Computed values

compound & space group & theory & volume [Å³/atom] \\
\hline
Ba2AgF7 & C2/m & r2SCAN+rVV10 & 16.4 \\
K2HfS2F2 & C2/c & r2SCAN+rVV10 & 22.1 \\
NbPt & Pmma & r²SCAN & 16.3 \\
Li2Hg2Te3 & Imm2 & r2SCAN+rVV10 & 31.3 \\
BaPd4Ge12 & Im-3 & r²SCAN & 19.5 \\
Na2BrO(ClO2) & Pm & r²SCAN & 18.6 \\
LaRh2Sn2 & P4/nmm & GGA-PBEsol & 21.3 \\
NaGaS2 & Pna21 & r²SCAN & 23.1 \\
La2SnSbTe2 & P-4m2 & r²SCAN & 31.6 \\
Mo2PoO8 & P-3m1 & r2SCAN+D4 & 14.5 \\
YSeCl & P21/m & r2SCAN+D4 & 29.8 \\
VH2BO5 & P1 & r²SCAN & 10.4 \\
Y2CI & P63/mmc & GGA-PBE & 22.7 \\
NeIn & P-3m1 & r2SCAN+rVV10 & 24.6 \\
Rb2Na2BaP2 & R-3m & r2SCAN+rVV10 & 33.4 \\
ScSbO4 & P2/c & r²SCAN & 11.7 \\
K3SeF & Pnma & r2SCAN+rVV10 & 26.0 \\
LiVN2 & I-42d & HSE & 11.1 \\
C15 LaAl2 & - & GGA-PBEsol & 21.8 \\
SrRh4Zn6 & P-6m2 & GGA-PBEsol & 16.0 \\
Ru2AlSb & Fm-3m & r²SCAN & 14.9 \\
RbTlCl2 & Amm2 & r²SCAN & 32.1 \\
ScMgCd2 & Fm-3m & r²SCAN & 20.9 \\
Pt2Cu2Zn & I4/mmm & r²SCAN & 13.3 \\